Computed values

Calculations on a (010) film of PdZn5 (about 12 Å thick) with DFT-PBEsol yield an a of 3.731 Å, a b of 3.813 Å, an average nearest-neighbor distance of 2.663 Å and a thickness between the outermost atoms of 9.632 Å. Calculations on a N(S) center in SSc2 [P63mc, hexagonal] (1/8 substitution) with DFT-HSE06 (remark: doubtful: the cell isn't fully relaxed) yield a mean density of states in a window of roughly ±0.4 eV centred on EF of 0.624 states/eV per atom. With mBEEF, we obtain for AgPt6Sn [P4/mmm, tetragonal] a mean density of states in a window of roughly ±0.4 eV centred on EF of 0.820 states/eV per atom. Calculations on a 2D form of SbScSe3 [R3m, rhombohedral] (1-layer slab) with rVV10 (remark: doubtful) yield an electron affinity χ of 5.27 eV. With DFT-PBEsol, we obtain for a neutral S vacancy (site 1 of 4) in Cd4SnS4Se [Cm] (30-atom cell) (remark: doubtful: the average over energy may be far from the value at the Fermi level itself, and can even change the other way) a mean density of states in a window of roughly ±0.4 eV centred on EF of 0.112 states/eV per atom. With DFT-HSE06, we obtain for the (001) C4MoTi4 surface [I4/m, tetragonal] (slab thickness = 8.6 Å) a calculated bandgap of 0.00 eV. Calculations on a V(Au)^{0} center in AuPdRhZr [Pmmm, orthorhombic] (32-atom cell, μi = μi(pure element)) with DFT-PBEsol yield an E_form of 1.95 eV. Calculations on a Ba(i)^{0} center in BaMnO6W [P312, trigonal] (27-atom cell, μi = μi(pure element)) with DFT-HSE06 yield an E_form of -2.56 eV.